Simulation summary

Formula & Case & Functional & Remark & Result \\
\hline
Al2O3 film on the GaN(0001) substrate & Ga vacancy (charge -3; 4.2 Å into the GaN from the interface at the N face (000-1) of GaN; nearest its centre are N at 2.1 Å, N at 2.2 Å and N at 2.2 Å) in a stack & PBEsol on HSE06 geometries & atoms' shifts narrowly missed their lab check; one small model of the interface; the glass has partly ordered & mean initial-state Ga 2p core-level shift (CLS) in binding energy due to the defect for 2 atoms at 3.2 Å from its centre (lower in value of 2 inequivalent sets there) -1.32 eV; defect-induced Ga 2p core-level binding energy shift (initial-state approximation, single atom at 3.2 Å from the defect centre, higher-valued of 2 groups there) -1.28 eV; initial-state shift in the 1s binding energy of one nitrogen atom caused by the defect centered 3.2 Å away -1.12 eV \\
SiO2 on the polar faces of GaN & Ga dangling bond (backed by three N) with added F (charge 0; at the interface at the Ga face (0001) of GaN; nearest its centre are F at 0.9 Å, Ga at 0.9 Å and N at 2.2 Å) in a stack & PBEsol on HSE06 geometries & atoms' shifts narrowly missed their lab check; one small model of the interface & initial-state shift in the 2p binding energy of one gallium atom caused by the defect centered 3.2 Å away 0.02 eV; defect-induced O 1s core-level binding energy shift (initial-state approximation, single atom at 3.3 Å from the defect centre, lower-valued of 2 groups there) -0.30 eV; defect-induced O 1s core-level binding energy shift (initial-state approximation, single atom at 3.3 Å from the defect centre, higher-valued of 2 groups there) -0.21 eV; defect-induced initial-state Ga 2p binding-energy shift averaged over 2 atoms 3.3 Å from the defect center 0.06 eV; initial-state shift in the 2p binding energy of one silicon atom caused by the defect centered 3.4 Å away -0.15 eV; initial-state shift in the 1s binding energy of one oxygen atom caused by the defect centered 3.6 Å away -0.25 eV \\
bilayer model 2 of a-SiO2 on top of a-InGaZnO4 & O vacancy with added N (charge +1; 2.2 Å into the amorphous InGaZnO4 from the interface; nearest its centre are N at 0.0 Å, O at 1.4 Å and Ga at 1.9 Å) in a stack & PBEsol on HSE06 geometries & atoms' shifts narrowly missed their lab check; one small model of the interface; includes a wider rearrangement of the stack; atoms move off their sites & initial-state shift in the 2p binding energy of one gallium atom caused by the defect centered 3.0 Å away 0.41 eV; defect-induced initial-state O 1s binding-energy shift averaged over 2 atoms 3.1 Å from the defect center 0.30 eV; initial-state O 1s BE shift due to the defect for the atom with the 3rd highest of 3 distinct values 3.2 Å from its center -0.22 eV; initial-state contribution to the defect-induced O 1s binding-energy shift ΔE_B of an individual atom 3.2 Å from the defect center (algebraically 2nd highest of 3 distinct shifts at that distance) 0.20 eV; defect-induced ΔE_B(O 1s) (initial state, one atom 3.2 Å from the defect center, highest of 3 distinct values there) 0.36 eV; initial-state shift in the 3d binding energy of one indium atom caused by the defect centered 3.3 Å away -0.31 eV \\
pseudomorphic Al0.25Ga0.75N/GaN(0001) & N vacancy (charge +3; 3.6 Å into the GaN from the interface at the N face (000-1) of GaN; nearest its centre are Ga at 2.4 Å, Ga at 2.4 Å and Ga at 2.4 Å) in a stack & PBEsol on HSE06 geometries & atoms' shifts narrowly missed their lab check; one small model of the interface; the alloy is an ordered stand-in & defect-induced initial-state Ga 2p binding-energy shift averaged over 3 atoms 2.4 Å from the defect center 1.91 eV; initial-state shift in the 2p binding energy of one gallium atom caused by the defect centered 2.5 Å away 1.69 eV; N 1s initial-state CLS induced by the defect, mean over 2 atoms at a distance of 3.2 Å from the defect centre, 3rd highest in value among 3 atom classes at that distance 1.14 eV; initial-state N 1s core-level binding-energy shift from the defect, 7-atom mean at 3.2 Å from the defect's centre, sort ranked 2nd highest in value of 3 there 1.27 eV; initial-state N 1s binding-energy shift caused by the defect (mean over 2 atoms 3.2 Å from the defect's centre, the highest in value of 3 sorts there) 1.31 eV; initial-state shift in the 2p binding energy of one gallium atom caused by the defect centered 3.2 Å away 1.15 eV \\